Calculated properties

CsSc4GeN3 (Cmcm) / r2SCAN / shear modulus of elasticity 37 GPa / Young's modulus (Y) 86 GPa
Fe8Co16Sn7B (Fm-3m) / PBEsol / shear modulus of elasticity 61 GPa / Young's modulus (Y) 165 GPa
Nd3Cu2Sc(SO4)4(TeO3)4 (P1, no. 1) / r2SCAN+U / shear modulus of elasticity 27 GPa / Young's modulus (Y) 70 GPa
NdCuSi (P63/mmc) / r2SCAN / shear modulus of elasticity 52 GPa / Young's modulus (Y) 132 GPa
CsRbPbS3 (P-1, no. 2) / r2SCAN / shear modulus of elasticity 5 GPa / Young's modulus (Y) 14 GPa
Mo4S35 (P-1, no. 2) / r2SCAN+D4 / shear modulus of elasticity 13 GPa / Young's modulus (Y) 33 GPa
CoNi2 (Cmcm, no. 63) / r2SCAN / shear modulus of elasticity 89 GPa / Young's modulus (Y) 235 GPa
ordered CaSe0.5S0.5 (R3m, no. 160) / r2SCAN+rVV10 / shear modulus of elasticity 40 GPa / Young's modulus (Y) 97 GPa